Relaxed structures from a DFT study of Co on Al's site at the threading edge (a-type) dislocation in AlN (P63mc)

They can include metastable forms and reference structures, such as a clean host or a free molecule. Learned potentials proposed many of the starting structures, and made any amorphous part.

The defect in the dipole's cell (Al339CoN340, charge -2, net moment 2 μB), relaxed in r2SCAN:
680
Lattice="26.4386 0 -0.0002 1.6211 26.9622 -0.0001 0 0 9.9566" pbc="T T T"
Al 23.581 19.12 0.032
N 8.987 9.058 1.825
N 22.203 16.221 1.839
N 18.901 0.214 1.894
N 22.177 0.171 1.892
N 25.476 0.256 1.897
N 2.363 0.417 1.895
N 15.6 0.363 1.893
N 5.689 0.586 1.897
N 12.282 0.553 1.896
N 8.986 0.654 1.898
N 20.562 2.832 1.893
N 23.801 2.839 1.894
N 0.634 2.934 1.897
N 17.313 2.913 1.895
N 3.951 3.097 1.899
N 14.02 3.074 1.898
N 7.314 3.3 1.902
N 10.668 3.288 1.901
N 19.003 5.526 1.894
N 22.185 5.486 1.893
N 25.375 5.525 1.895
N 2.162 5.646 1.901
N 15.797 5.644 1.899
N 5.457 5.86 1.909
N 12.519 5.854 1.907
N 8.985 6.247 1.934
N 20.66 8.192 1.886
N 23.725 8.187 1.887
N 17.616 8.291 1.886
N 26.779 8.278 1.888
N 3.339 8.463 1.885
N 14.629 8.472 1.883
N 6.213 8.749 1.861
N 11.758 8.746 1.861
N 22.196 10.884 1.879
N 25.182 10.94 1.88
N 19.215 10.961 1.878
N 1.69 11.123 1.882
N 16.277 11.149 1.881
N 4.594 11.371 1.877
N 13.375 11.382 1.875
N 7.489 11.619 1.862
N 10.482 11.621 1.862
N 20.724 13.613 1.867
N 23.675 13.592 1.87
N 17.815 13.826 1.876
N 26.593 13.782 1.879
N 3.062 14.024 1.88
N 14.904 14.049 1.877
N 5.99 14.236 1.875
N 11.978 14.245 1.873
N 8.985 14.311 1.872
N 25.073 16.417 1.872
N 19.342 16.487 1.866
N 1.526 16.682 1.878
N 16.438 16.723 1.872
N 4.471 16.88 1.878
N 13.493 16.898 1.875
N 7.472 16.982 1.878
N 10.494 16.988 1.877
N 20.934 19.147 1.857
N 23.509 19.058 1.904
N 26.319 19.325 1.874
N 18.071 19.384 1.857
N 2.853 19.51 1.876
N 15.097 19.545 1.873
N 5.9 19.628 1.881
N 12.055 19.645 1.879
N 8.979 19.674 1.881
N 20.263 21.903 1.881
N 27.326 22.032 1.894
N 16.981 22.105 1.883
N 4.161 22.204 1.888
N 7.376 22.303 1.888
N 10.567 22.321 1.887
N 13.759 22.253 1.885
N 22.139 24.465 1.894
N 25.488 24.523 1.898
N 18.8 24.621 1.889
N 2.398 24.709 1.891
N 15.488 24.807 1.888
N 5.704 24.871 1.891
N 12.218 24.936 1.891
N 8.97 24.958 1.892
N 23.906 21.77 2.084
Al 19.443 18.297 2.449
Al 22.337 20.633 2.39
Al 18.596 21.141 2.429
Al 25.677 21.064 2.433
Al 23.819 23.582 2.438
Al 20.451 23.657 2.439
Al 18.926 2.009 2.472
Al 22.18 1.966 2.471
Al 25.449 2.046 2.474
Al 2.318 2.205 2.476
Al 15.642 2.157 2.473
Al 5.658 2.386 2.476
Al 12.317 2.356 2.474
Al 8.989 2.467 2.475
Al 20.586 4.623 2.477
Al 23.786 4.63 2.478
Al 0.571 4.723 2.48
Al 17.377 4.705 2.478
Al 3.844 4.883 2.483
Al 14.124 4.864 2.481
Al 7.208 5.09 2.501
Al 10.777 5.079 2.502
Al 19.107 7.32 2.482
Al 22.191 7.279 2.482
Al 25.281 7.319 2.484
Al 1.909 7.436 2.487
Al 16.054 7.436 2.485
Al 4.906 7.625 2.489
Al 13.067 7.622 2.487
Al 7.73 7.93 2.495
Al 10.241 7.924 2.494
Al 20.685 9.984 2.482
Al 23.704 9.978 2.483
Al 17.692 10.088 2.482
Al 26.707 10.073 2.484
Al 3.222 10.262 2.483
Al 14.748 10.274 2.48
Al 6.123 10.525 2.479
Al 11.849 10.525 2.477
Al 8.986 10.758 2.477
Al 19.219 12.749 2.478
Al 22.195 12.666 2.479
Al 25.18 12.726 2.482
Al 1.675 12.923 2.481
Al 16.297 12.952 2.477
Al 4.585 13.163 2.48
Al 13.385 13.174 2.477
Al 7.503 13.373 2.481
Al 10.468 13.375 2.481
Al 20.714 15.385 2.471
Al 23.681 15.362 2.478
Al 17.828 15.63 2.471
Al 26.587 15.578 2.479
Al 3.05 15.824 2.478
Al 14.919 15.849 2.474
Al 5.993 16.015 2.479
Al 11.974 16.024 2.478
Al 8.983 16.084 2.479
Al 22.192 17.955 2.453
Al 24.987 18.204 2.477
Al 1.413 18.488 2.471
Al 16.546 18.527 2.464
Al 4.399 18.67 2.474
Al 13.555 18.688 2.472
Al 7.447 18.767 2.476
Al 10.511 18.773 2.475
Al 2.564 21.284 2.458
Al 15.336 21.326 2.458
Al 5.788 21.412 2.469
Al 12.147 21.432 2.467
Al 8.973 21.461 2.47
Al 27.192 23.81 2.457
Al 17.113 23.889 2.454
Al 4.077 23.987 2.466
Al 13.83 24.043 2.464
Al 7.35 24.091 2.469
Al 10.589 24.111 2.469
Al 22.156 26.269 2.459
Al 25.454 26.319 2.462
Al 18.852 26.408 2.465
Al 2.345 26.493 2.47
Al 15.533 26.601 2.467
Al 5.672 26.662 2.471
Al 12.239 26.736 2.469
Al 8.968 26.756 2.471
N 7.699 7.84 4.347
N 10.272 7.836 4.347
N 8.986 10.728 4.334
N 20.699 15.345 4.35
N 22.197 17.89 4.313
N 19.421 18.24 4.331
N 18.922 2.04 4.384
N 22.182 2.001 4.383
N 25.456 2.083 4.384
N 2.324 2.24 4.386
N 15.637 2.184 4.385
N 5.665 2.417 4.391
N 12.309 2.385 4.39
N 8.989 2.493 4.391
N 20.586 4.642 4.382
N 0.571 4.745 4.384
N 17.379 4.722 4.383
N 23.787 4.65 4.382
N 3.843 4.907 4.389
N 14.126 4.884 4.389
N 7.226 5.124 4.396
N 10.756 5.114 4.396
N 19.11 7.318 4.375
N 22.191 7.28 4.376
N 25.278 7.319 4.376
N 1.896 7.429 4.374
N 16.067 7.426 4.373
N 4.876 7.6 4.368
N 13.097 7.595 4.367
N 20.682 9.97 4.37
N 23.707 9.966 4.371
N 17.684 10.069 4.37
N 26.714 10.057 4.372
N 3.229 10.241 4.371
N 14.741 10.251 4.37
N 6.128 10.495 4.36
N 11.844 10.495 4.359
N 22.193 12.643 4.364
N 19.203 12.722 4.363
N 25.193 12.702 4.366
N 1.691 12.898 4.37
N 16.279 12.925 4.367
N 4.601 13.138 4.367
N 13.37 13.149 4.366
N 7.512 13.351 4.357
N 10.46 13.353 4.357
N 23.691 15.324 4.355
N 26.601 15.55 4.365
N 17.809 15.596 4.359
N 3.065 15.8 4.368
N 14.904 15.824 4.365
N 6.003 15.998 4.366
N 11.964 16.006 4.365
N 8.984 16.071 4.365
N 24.99 18.167 4.353
N 1.419 18.461 4.363
N 16.539 18.503 4.36
N 4.405 18.658 4.37
N 13.55 18.677 4.368
N 7.45 18.762 4.371
N 10.51 18.767 4.37
N 22.111 20.707 4.424
N 18.589 21.13 4.373
N 25.736 21.068 4.4
N 2.579 21.292 4.376
N 15.337 21.33 4.374
N 5.794 21.421 4.378
N 12.148 21.439 4.376
N 8.976 21.47 4.377
N 20.458 23.701 4.37
N 23.834 23.681 4.391
N 17.105 23.914 4.373
N 27.21 23.853 4.375
N 4.088 24.015 4.379
N 7.355 24.113 4.38
N 10.589 24.13 4.379
N 13.825 24.063 4.377
N 22.154 26.319 4.381
N 18.846 26.438 4.382
N 25.465 26.374 4.38
N 2.357 26.535 4.383
N 15.524 26.631 4.382
N 5.681 26.695 4.384
N 8.971 26.782 4.384
N 12.235 26.761 4.383
Al 5.441 5.866 4.943
Al 12.535 5.856 4.942
Al 8.984 6.299 4.864
Al 8.986 8.999 4.946
Al 20.963 19.067 4.947
Al 20.363 21.887 4.932
Al 17.019 22.112 4.949
Al 18.826 24.615 4.95
Al 18.909 0.225 4.956
Al 22.179 0.186 4.959
Al 25.471 0.277 4.959
Al 2.358 0.441 4.961
Al 15.608 0.375 4.957
Al 5.688 0.606 4.96
Al 12.286 0.569 4.957
Al 8.987 0.67 4.958
Al 20.564 2.842 4.961
Al 17.318 2.925 4.96
Al 23.8 2.853 4.962
Al 0.63 2.954 4.962
Al 3.946 3.12 4.96
Al 14.025 3.09 4.958
Al 7.313 3.322 4.954
Al 10.669 3.31 4.953
Al 19.01 5.53 4.963
Al 22.186 5.492 4.964
Al 25.369 5.534 4.964
Al 15.811 5.648 4.959
Al 2.149 5.656 4.96
Al 20.661 8.189 4.968
Al 23.724 8.185 4.969
Al 17.621 8.282 4.968
Al 26.775 8.273 4.97
Al 3.331 8.449 4.97
Al 14.637 8.455 4.968
Al 6.216 8.714 4.96
Al 11.755 8.71 4.959
Al 19.21 10.949 4.97
Al 22.196 10.877 4.971
Al 25.187 10.932 4.972
Al 1.696 11.111 4.971
Al 16.27 11.132 4.967
Al 4.603 11.352 4.968
Al 13.365 11.36 4.966
Al 7.499 11.592 4.966
Al 10.472 11.593 4.965
Al 20.717 13.6 4.97
Al 23.68 13.582 4.973
Al 17.806 13.81 4.963
Al 26.601 13.773 4.97
Al 3.072 14.01 4.968
Al 14.894 14.031 4.965
Al 6 14.22 4.969
Al 11.967 14.227 4.967
Al 8.984 14.298 4.967
Al 22.201 16.209 4.976
Al 25.069 16.41 4.973
Al 19.344 16.468 4.954
Al 1.524 16.673 4.968
Al 16.44 16.708 4.961
Al 4.471 16.869 4.969
Al 13.491 16.886 4.966
Al 7.471 16.976 4.968
Al 10.492 16.981 4.968
Al 23.474 18.99 5.001
Al 26.282 19.313 4.971
Al 18.113 19.362 4.958
Al 2.827 19.506 4.968
Al 15.118 19.537 4.962
Al 5.889 19.628 4.967
Al 12.063 19.644 4.965
Al 8.978 19.676 4.967
Al 23.955 21.867 4.966
Al 27.314 22.054 4.956
Al 4.146 22.218 4.96
Al 7.37 22.315 4.962
Al 10.571 22.331 4.961
Al 13.774 22.262 4.958
Al 22.158 24.486 4.955
Al 25.484 24.555 4.961
Al 2.386 24.731 4.959
Al 15.501 24.819 4.954
Al 5.697 24.891 4.96
Al 8.969 24.974 4.96
Al 12.223 24.95 4.958
N 6.213 8.749 6.839
N 11.758 8.746 6.839
N 8.987 9.058 6.804
N 7.489 11.619 6.841
N 10.482 11.621 6.84
N 20.725 13.618 6.848
N 23.674 13.599 6.849
N 22.203 16.245 6.836
N 25.071 16.429 6.848
N 19.338 16.481 6.839
N 20.908 19.118 6.801
N 23.511 19.099 6.83
N 26.327 19.32 6.837
N 18.071 19.379 6.839
N 20.329 21.871 6.826
N 18.903 0.211 6.87
N 22.179 0.17 6.874
N 25.479 0.26 6.872
N 2.365 0.418 6.873
N 15.603 0.358 6.871
N 5.69 0.586 6.875
N 12.283 0.551 6.874
N 8.987 0.654 6.876
N 20.562 2.831 6.872
N 23.801 2.84 6.873
N 0.635 2.936 6.875
N 17.313 2.912 6.873
N 3.951 3.098 6.877
N 14.021 3.072 6.876
N 7.314 3.3 6.88
N 10.668 3.288 6.879
N 19.003 5.526 6.873
N 22.185 5.486 6.871
N 25.375 5.526 6.874
N 2.162 5.647 6.879
N 15.797 5.644 6.877
N 5.457 5.86 6.887
N 12.519 5.853 6.886
N 8.985 6.247 6.912
N 20.66 8.193 6.865
N 23.725 8.188 6.866
N 17.616 8.291 6.865
N 26.779 8.279 6.866
N 3.339 8.463 6.863
N 14.629 8.472 6.862
N 22.196 10.886 6.857
N 25.181 10.943 6.859
N 19.216 10.962 6.858
N 1.689 11.124 6.86
N 16.277 11.148 6.859
N 4.594 11.371 6.854
N 13.375 11.381 6.853
N 17.814 13.824 6.853
N 26.592 13.786 6.856
N 3.062 14.024 6.857
N 14.904 14.048 6.855
N 5.99 14.236 6.853
N 11.978 14.245 6.852
N 8.985 14.311 6.851
N 1.527 16.682 6.854
N 16.438 16.722 6.851
N 4.471 16.879 6.856
N 13.493 16.898 6.854
N 7.472 16.982 6.856
N 10.494 16.988 6.855
N 2.854 19.51 6.854
N 15.097 19.545 6.851
N 5.901 19.628 6.858
N 12.056 19.646 6.857
N 8.98 19.674 6.859
N 23.95 21.838 6.871
N 27.349 22.043 6.851
N 16.992 22.103 6.853
N 4.165 22.204 6.862
N 7.377 22.303 6.865
N 10.568 22.321 6.864
N 13.762 22.253 6.862
N 22.138 24.467 6.865
N 25.51 24.538 6.868
N 18.809 24.603 6.863
N 2.404 24.713 6.869
N 15.491 24.804 6.866
N 5.705 24.872 6.869
N 12.219 24.936 6.869
N 8.97 24.958 6.87
Al 17.826 15.625 7.45
Al 19.432 18.278 7.44
Al 16.542 18.525 7.446
Al 21.993 20.701 7.385
Al 18.589 21.131 7.415
Al 25.737 21.061 7.432
Al 2.574 21.286 7.442
Al 15.338 21.325 7.436
Al 5.79 21.412 7.446
Al 12.148 21.432 7.445
Al 8.974 21.461 7.448
Al 20.462 23.657 7.43
Al 27.203 23.813 7.445
Al 17.114 23.886 7.436
Al 4.08 23.987 7.445
Al 13.831 24.042 7.443
Al 7.351 24.092 7.447
Al 10.589 24.111 7.447
Al 18.855 26.4 7.442
Al 2.347 26.496 7.449
Al 15.534 26.599 7.445
Al 5.673 26.662 7.449
Al 12.239 26.735 7.447
Al 8.969 26.756 7.449
Al 18.926 2.007 7.451
Al 22.18 1.966 7.453
Al 25.451 2.049 7.454
Al 2.319 2.206 7.454
Al 15.644 2.154 7.451
Al 5.658 2.387 7.454
Al 12.318 2.355 7.452
Al 8.99 2.467 7.453
Al 20.586 4.623 7.456
Al 23.786 4.631 7.457
Al 0.571 4.724 7.459
Al 17.377 4.704 7.456
Al 3.845 4.883 7.461
Al 14.125 4.863 7.459
Al 7.209 5.09 7.479
Al 10.777 5.078 7.48
Al 19.107 7.32 7.461
Al 22.191 7.279 7.461
Al 25.281 7.319 7.462
Al 1.909 7.437 7.465
Al 16.054 7.436 7.463
Al 4.906 7.625 7.467
Al 13.067 7.621 7.465
Al 7.73 7.93 7.473
Al 10.241 7.924 7.472
Al 20.686 9.985 7.461
Al 23.704 9.979 7.461
Al 17.692 10.088 7.46
Al 26.707 10.074 7.463
Al 3.222 10.263 7.461
Al 14.748 10.274 7.459
Al 6.122 10.525 7.457
Al 11.849 10.525 7.456
Al 8.986 10.758 7.455
Al 22.196 12.67 7.459
Al 25.179 12.73 7.46
Al 19.22 12.752 7.457
Al 1.673 12.925 7.459
Al 16.296 12.951 7.455
Al 4.585 13.162 7.458
Al 13.385 13.174 7.455
Al 7.503 13.373 7.46
Al 10.468 13.375 7.459
Al 20.716 15.394 7.455
Al 23.683 15.371 7.46
Al 26.585 15.583 7.458
Al 3.05 15.824 7.457
Al 14.919 15.848 7.453
Al 5.993 16.015 7.458
Al 11.974 16.024 7.456
Al 8.984 16.084 7.458
Al 22.216 17.996 7.453
Al 24.98 18.226 7.46
Al 1.416 18.485 7.454
Al 4.401 18.67 7.453
Al 13.554 18.688 7.451
Al 7.448 18.767 7.454
Al 10.511 18.773 7.453
Al 23.836 23.616 7.479
Al 22.156 26.269 7.453
Al 25.462 26.324 7.456
N 4.876 7.6 9.346
N 13.097 7.596 9.346
N 7.699 7.84 9.325
N 10.272 7.836 9.325
N 20.683 9.973 9.348
N 23.706 9.967 9.349
N 17.687 10.072 9.348
N 26.714 10.057 9.35
N 3.23 10.239 9.349
N 14.742 10.251 9.348
N 6.128 10.495 9.338
N 11.845 10.495 9.338
N 8.987 10.728 9.313
N 22.195 12.648 9.342
N 19.209 12.73 9.342
N 25.192 12.703 9.345
N 1.693 12.894 9.348
N 16.281 12.925 9.346
N 4.604 13.136 9.346
N 13.371 13.149 9.344
N 7.513 13.35 9.336
N 10.46 13.353 9.335
N 23.696 15.332 9.332
N 20.714 15.37 9.329
N 26.61 15.54 9.343
N 17.815 15.597 9.338
N 3.072 15.793 9.347
N 14.906 15.824 9.344
N 6.007 15.997 9.344
N 11.966 16.006 9.343
N 8.986 16.07 9.343
N 22.263 17.971 9.313
N 25.035 18.15 9.332
N 19.434 18.242 9.32
N 1.454 18.444 9.344
N 16.538 18.501 9.338
N 4.418 18.657 9.348
N 13.551 18.677 9.346
N 7.455 18.761 9.349
N 10.511 18.767 9.348
N 21.736 20.76 9.308
N 25.9 21.021 9.311
N 18.539 21.142 9.341
N 20.435 23.714 9.348
N 23.826 23.766 9.348
N 18.918 2.043 9.362
N 22.182 1.999 9.363
N 25.458 2.084 9.363
N 2.325 2.24 9.365
N 15.635 2.187 9.363
N 5.665 2.418 9.369
N 12.308 2.386 9.368
N 8.989 2.493 9.369
N 20.586 4.641 9.36
N 23.787 4.65 9.361
N 0.571 4.745 9.363
N 17.378 4.723 9.362
N 3.843 4.907 9.367
N 14.125 4.885 9.367
N 7.226 5.124 9.375
N 10.756 5.114 9.374
N 19.111 7.318 9.353
N 22.191 7.281 9.354
N 25.277 7.319 9.354
N 1.896 7.429 9.352
N 16.067 7.428 9.351
N 2.609 21.296 9.358
N 15.325 21.332 9.351
N 5.802 21.422 9.356
N 12.145 21.439 9.353
N 8.977 21.47 9.355
N 17.097 23.919 9.352
N 27.217 23.853 9.36
N 4.093 24.018 9.358
N 7.357 24.114 9.358
N 10.588 24.131 9.357
N 13.822 24.065 9.355
N 22.138 26.33 9.365
N 18.839 26.443 9.357
N 25.477 26.378 9.367
N 2.36 26.537 9.361
N 15.522 26.634 9.36
N 5.683 26.696 9.363
N 8.972 26.783 9.363
N 12.234 26.762 9.362
Al 8.984 6.299 9.842
Co 23.899 21.557 9.779
Al 18.903 0.226 9.935
Al 22.178 0.175 9.931
Al 25.472 0.276 9.938
Al 2.359 0.441 9.939
Al 15.606 0.377 9.934
Al 5.688 0.607 9.938
Al 12.284 0.571 9.935
Al 8.987 0.671 9.936
Al 20.563 2.84 9.939
Al 17.316 2.926 9.938
Al 23.8 2.85 9.939
Al 0.631 2.954 9.94
Al 3.947 3.12 9.939
Al 14.025 3.091 9.936
Al 7.313 3.322 9.932
Al 10.669 3.311 9.931
Al 19.01 5.531 9.941
Al 22.185 5.492 9.942
Al 25.369 5.534 9.942
Al 15.811 5.649 9.937
Al 2.149 5.656 9.938
Al 5.441 5.866 9.921
Al 12.535 5.857 9.92
Al 20.661 8.19 9.946
Al 23.724 8.186 9.947
Al 17.622 8.284 9.946
Al 26.775 8.273 9.948
Al 3.331 8.449 9.948
Al 14.638 8.456 9.946
Al 6.216 8.714 9.939
Al 11.756 8.711 9.938
Al 8.987 8.999 9.924
Al 22.196 10.881 9.949
Al 19.212 10.954 9.947
Al 1.697 11.108 9.949
Al 16.271 11.132 9.946
Al 4.604 11.35 9.946
Al 13.366 11.36 9.945
Al 7.5 11.592 9.944
Al 10.472 11.593 9.944
Al 20.725 13.617 9.946
Al 17.808 13.812 9.943
Al 26.604 13.769 9.948
Al 3.074 14.006 9.947
Al 14.895 14.031 9.944
Al 6.001 14.22 9.947
Al 11.968 14.227 9.946
Al 8.985 14.297 9.945
Al 22.221 16.259 9.936
Al 25.08 16.411 9.948
Al 19.348 16.476 9.938
Al 1.532 16.666 9.945
Al 16.443 16.708 9.939
Al 4.474 16.869 9.946
Al 13.493 16.886 9.944
Al 7.473 16.976 9.947
Al 10.494 16.981 9.946
Al 20.974 19.115 9.938
Al 26.32 19.311 9.939
Al 18.114 19.37 9.93
Al 2.842 19.507 9.943
Al 15.118 19.538 9.94
Al 5.895 19.629 9.946
Al 12.063 19.644 9.944
Al 8.98 19.676 9.945
Al 20.325 21.89 9.949
Al 27.329 22.047 9.937
Al 17.002 22.115 9.931
Al 4.158 22.221 9.94
Al 7.374 22.316 9.941
Al 10.57 22.332 9.94
Al 13.769 22.263 9.936
Al 22.173 24.469 9.925
Al 25.453 24.529 9.931
Al 18.823 24.621 9.93
Al 2.385 24.732 9.936
Al 15.498 24.823 9.933
Al 5.699 24.893 9.939
Al 8.97 24.975 9.938
Al 12.222 24.952 9.936
Al 25.186 10.933 9.95
Al 23.68 13.59 9.951
